Computed values

When orthorhombic B2AsP (space group Pna2_1) is calculated with PBEsol, with HSE06's band energies, the electron transport relaxation time τ_e is 130 fs, the mobility of electrons along the most favourable axis, calculated with full matrix elements is 800 cm²/Vs, the absolute value of the Seebeck coefficient S at n = 10¹⁸ cm⁻³ (n-type, same model) is 480 μV K⁻¹, the electron density-of-states effective mass (HSE06) is 1.07 m0 and the electron weighted mobility μ_w is 660 cm²/Vs.
When TlHoS2 (space group R-3m) is calculated with PBEsol, with HSE06's band energies, the electron transport relaxation time τ_e is 9 fs, the mobility of electrons along the most favourable axis, calculated with full matrix elements is 23 cm²/Vs, the absolute value of the Seebeck coefficient S at n = 10¹⁸ cm⁻³ (n-type, same model) is 550 μV K⁻¹, the electron density-of-states effective mass (HSE06) is 2.13 m0, the ab-plane electron mobility μ_e for tetragonal, trigonal or hexagonal symmetry is 15 cm²/Vs and the electron weighted mobility μ_w (mobility × DOS mass^(3/2)) is 53 cm²/Vs.